Calculations on a neutral Mn-on-Pd antisite (next to 4 Mn and 8 Pd) in MnPd6Al in P4/mmm (32-atom cell, from the pure elements) with MACE-MPA-0 (machine-learned potential) yield a defect formation energy of -0.1 eV.
With rVV10, we obtain for the neutral V_Se defect (site 1 of 6) in Hf3Se6Te4Zr2 in P3m1 (45-atom cell, μi = μi(pure element)) a defect formation energy of 3.6 eV.
With HSE06+D3(BJ), we obtain for the neutral V_In defect in ordered In0.25Ga0.75Se in Pmm2 (32-atom cell, μi = μi(pure element)) (remark: doubtful: it includes the strain energy of another functional's geometry) a defect formation energy of 2.9 eV.
Calculations on the neutral Cu_i defect in Ba3Hf2MnO9 in P-3m1 (30-atom cell, μi = μi(pure element)) with PBEsol yield a defect formation energy of 4.4 eV.
With PET-OMAD-S (machine-learned potential), we obtain for the neutral Cu_Ge defect in CdCu2GeSe4 in Pc (32-atom cell, μi = μi(pure element)) a defect formation energy of 1.1 eV.
Calculations on a neutral Zn vacancy (site 3 of 3) in Sr2Zn4GaSn3 in P-4m2 (30-atom cell, from the pure elements) with PET-OMat-S (machine-learned potential) yield a defect formation energy of 0.5 eV.
Calculations on the neutral La_Ti defect in LaO6SrTi2 in I-42m (40-atom cell, μi = μi(pure element)) with AM05 (remark: doubtful: it includes the strain energy of another functional's geometry) yield a defect formation energy of 2.9 eV.
Calculations on a neutral Ga-on-Zn antisite (next to 4 Mg and 8 Pd) in MgPd4Zn2Ga in P4/mmm (32-atom cell, from the pure elements) with PET-OMat-S (machine-learned potential) yield a defect formation energy of 0.0 eV.
Calculations on a neutral Zn vacancy in LaAg3Zn2 in P6/mmm (36-atom cell, from the pure elements) with LDA (remark: doubtful: it includes the strain energy of another functional's geometry) yield a defect formation energy of 1.3 eV.
With WC, we obtain for a neutral Al-on-Rh antisite in TaRh2Al in I4/mmm (32-atom cell, from the pure elements) (remark: doubtful: it includes the strain energy of another functional's geometry) a defect formation energy of 1.7 eV.
Calculations on the neutral V_Mg defect in D019 Mg3Y in P63/mmc (in the magnesium-rich limit, using a cell of 24 atoms) with PBEsol yield a defect formation energy of 1.5 eV.
Calculations on the neutral V_Ag defect in Ag2GePd6 in P-62m (27-atom cell, μi = μi(pure element)) with PBEsol yield a defect formation energy of 1.5 eV.